Calculated properties

SOGGA predicts that the RbKCdO2 (110) surface (space group #107) (film 11.3 angstroms in thickness) has a computed bandgap of 1.69 eV.
DFT-PBEsol gives B8As3P5 (space group #8) a computed bandgap of 0.73 eV.